Na2Cd(SO4)2·4H2O in P2_1/c, #14 by r2SCAN => energy separation ΔE to the next valence band 0.00 eV
BaMg2Si2 in P2_1/m, #11 by r2SCAN => first-neighbor distance r(Si–Si) 2.62 angstrom, dNN(Mg–Si) 2.69 angstrom, dNN(Ba–Si) 3.37 angstrom
SrEuNiWO6 in F-43m by r2SCAN+U => me* 3.30 m_e
DyNiGa2 in Cmcm by r2SCAN => unscreened free-carrier plasma energy ħω_p 4.01 eV, minimum Drude plasma frequency over polarization directions 3.17 eV, lowest plasmon frequency 14.50 eV, negative of the ratio of the real to the imaginary part of the permittivity at 633 nm 0.28, solar energy absorption of an opaque layer 44 %, visible light transmittance of a 10 nm film 27 %
CsMgScS3 in Cmcm by r2SCAN+rVV10 shifted to the HSE06 gap => optical absorption edge at 1 μm⁻¹ (direct transitions only) 3.54 eV, calculated absorption edge offset above Eg 0.24 eV, optical absorption edge at 10 μm⁻¹ (direct transitions only) 3.72 eV, direct-transition absorption coefficient α(589 nm) 0.00 per μm, ideal solar cell efficiency for a 0.5 μm thick absorber with direct absorption only 1.0 %
KW3Cl9 in P-31m, #162 by r2SCAN+U => ab-plane hole mass 7.3 m_e, hole mass parallel to the c-axis 4.9 m_e
RbMgPuCl6 in P-31c, #163 by r2SCAN+rVV10 => energy separation to the next valence band of the same spin 0.00 eV, separation of the valence-band edges of the two spin channels 2.59 eV
NbPd6Au in P4/mmm, #123 by r2SCAN => bulk modulus K 189 GPa